{"formula": "gas-phase reaction In(NMe2)3 → InH(NMe2)2 + MeN=CH2", "xc": "transition-state theory on CCSD(T)//PBE0-D3(BJ)", "remark": "not checked against measurements", "log10(k∞/s⁻¹) at 300 °C": -1.4, "log10(k∞/s⁻¹) at 400 °C": 0.8}